Gd$_{2}$CSe (R-3m) by r2SCAN → shear modulus 67 GPa, Young's modulus 163 GPa